First-principles data

CsAgTeS$_{3}$(001) slab (space group P2$_{1}$/c, #14), film 8.2 angstroms in thickness | HSE06 | computed band gap: 3.14 eV [observed: bulk CsAgTeS3 (β-KAgTeS3 type): band gap = 2.4 eV]
cubic perovskite BaNbO$_{3}$ | optB88-vdW (remark: doubtful) | D(E) averaged from about 0.4 eV below to about 0.4 eV above E$_{F}$: 0.289 states/eV per atom
BaRhCu2 (space group R3m), (11-20) surface, 4.3 Å film | HSEsol+SOC (remark: doubtful: it includes the strain energy of another functional's geometry) | surface energy σ: 1.01 J/m2
ordered Sn$_{0.125}$Ge$_{0.125}$Si$_{0.75}$ (space group Amm2, #38) | HSE06 | computed largest eigenvalue gap in the neighborhood of the Fermi level: 0.575 eV | computed electronic gap between occupied and empty levels: 0.575 eV
iron nickel boride FeNi$_{5}$B$_{6}$ (space group Amm2, #38), O dopant on a B site (O$_{B}$) (site 1 of 4), 1 of 18 replaced | r2SCAN | a-axis lattice constant: 8.785 Å | lattice parameter b: 2.977 Å | c-axis length: 7.404 Å | doped-site bond distance d$_{avg}$, averaged over the 2 nearest neighbours: 1.477 Å | relative change in mean atomic volume: 2.029 %
intermetallic Nb$_{2}$Co$_{3}$Cu (space group R-3m, #166), neutral vacant Co site (Vac$_{Co}$), 24-atom supercell | HSE06 | spin polarization around the Fermi energy: 4.38 % | maximum atom-resolved spin moment: 2.045 μB
intermetallic Pd$_{4}$Cu$_{5}$(110) slab (space group I4/mmm, #139), film 22.6 angstroms in thickness | PBEsol | D(E) averaged from about 0.2 eV below to about 0.2 eV above E$_{F}$: 0.582 states/eV per atom
La2SbTe3 (space group P4/nmm) | r2SCAN+D4 | D(E) averaged from about 0.4 eV below to about 0.4 eV above E$_{F}$: 0.172 states/eV per atom